DFT results

a single Au adatom on monolayer h-BN under 1.5% of biaxial tension
functional: DFT (PBEsol)
remark: the same calculation in r2SCAN+rVV10 missed its lab check on metal adatoms
adsorption energy from the free atom (negative if bound): -0.444 eV

one Cu atom coadsorbed with 0.25 monolayer of O on Rh(111)
functional: RPBE
remark: the same calculation in r2SCAN+rVV10 missed its lab check on metal adatoms; the added element's arrangement is assumed
adsorption energy from the free atom (negative if bound): -2.394 eV